Calculated properties

Compound, System, Method, Remark, Result
reaction Rh(cod)(Cp)* + O* → Rh(Cp)* + cyclo[CH(O)CH2CH2CHCHCH2CH2CH]* on Rh(111) precovered with 5.1 O per nm², "1.57 nm² cell, cod: 1,5-cyclooctadiene", RPBE//rev-vdW-DF2, "the barrier may be too high, as the path starts above the reactants' lowest state; only an estimate, as no saddle converged", ΔE‡ from the separately adsorbed reactants 3.36 eV
elementary step (CH3)3CNH2* + O* ⟶ CH3C(CH2)(CH3)NH2* + OH* on O-precovered Mo(110) at 10.7 O per nm², slab area 1.12 × 10⁻¹⁴ cm² per cell, RPBE//rev-vdW-DF2, "the layer has a lower arrangement that the search missed; the layer rearranges into a higher form than its reference, and a lower one may exist", "ΔE‡ from the separately adsorbed reactants 1.85 eV; coverage-induced shift of the transition-state energy from its clean-surface value, both relative to the gas phase 0.73 eV"
reaction Ir(MeCp)(cod)* + O* → Ir(cyclo[C(CH2)CHCHCHCH])(cod)* + OH* on Ir(111) precovered with 7.4 O per nm², "1.61 nm² cell, cod: 1,5-cyclooctadiene", optB88-vdW//rev-vdW-DF2, "the same calculation in rev-vdW-DF2 missed its lab check on clean surfaces' barriers; includes a transfer of charge that depends on the cell, and is probably overstated; the barrier may be too high, as the path starts above the reactants' lowest state", ΔE‡ from the separately adsorbed reactants 1.05 eV